Simulation summary

MACE-MPA-0 (machine-learned potential) run on In3P2As [P3m1], (11-20) surface, 8.4 Å film finished: surface energy per unit area = 0.51 J/m^2
PBE run on trilithium bismuthide [P6₃/mmc], (0001) face, 4.2 Å film (remark: doubtful: it includes the strain energy of another functional's geometry) finished: surface energy per unit area = 0.36 J/m^2
MACE-MPA-0 (machine-learned potential) run on La₂WO₆ [R3̄], (112̄0) face, 9.6 Å film finished: surface energy per unit area = 0.79 J/m^2
MACE-MPA-0 (machine-learned potential) run on silver indium ditelluride [R3̄m], (112̄0) face, 8.4 Å film finished: surface energy per unit area = 0.23 J/m^2
LDA run on Ta₂VC₃ [Immm], (0 0 1) face, 18.6 Å film (remark: doubtful: it includes the strain energy of another functional's geometry) finished: surface energy per unit area = 3.98 J/m^2
optB88-vdW run on GaAl₄As₄Sb [R3m], (112̄0) face, 6.2 Å film (remark: doubtful: it includes the strain energy of another functional's geometry) finished: surface energy per unit area = 0.82 J/m^2
PBEsol+D3(BJ) run on Mg2SSe [R3m], (11-20) surface, 8.3 Å film (remark: doubtful: it includes the strain energy of another functional's geometry) finished: surface energy per unit area = 0.77 J/m^2
PET-MAD-S 1.6 (machine-learned potential) run on Ru₂B₃ [P6₃/mmc], (101̄0) face, 10.0 Å film finished: surface energy per unit area = 2.85 J/m^2
PET-OMat-S (machine-learned potential) run on NiAg₂Cu₃ [C2/m], (1 0 0) face, 4.0 Å film finished: surface energy per unit area = 1.24 J/m^2
LDA run on AuCuAl₂ [P2₁/m], (1 0 0) face, 6.2 Å film (remark: doubtful: it includes the strain energy of another functional's geometry) finished: surface energy per unit area = 1.41 J/m^2
MACE-MPA-0 (machine-learned potential) run on HfVNiSi₂ [I4̄m2], (1 0 0) face, 5.6 Å film finished: surface energy per unit area = 2.05 J/m^2
PBE run on hcp hafnium metal, (101̄0) face, 10.9 Å film (remark: doubtful: it includes the strain energy of another functional's geometry) finished: surface energy per unit area = 1.88 J/m^2